HSE12s predicts that a (110) slab of nickel selenide (film thickness ~9 Å) has a WF of 5.0 eV.
DFT-PBEsol predicts that the (110) surface of NbRu2Fe (P4/mmm) (6.6 Å film) has a WF of 4.7 eV.
DFT-HSE06 gives the (10-10) surface of In3Se (R-3m) (5.7 Å film) (remark: doubtful) a WF of 3.9 eV.
DFT-HSE06 predicts that the (110) face of In8Se (No. 139) (film thickness 16.0 Å) (remark: doubtful) has a WF of 3.7 eV.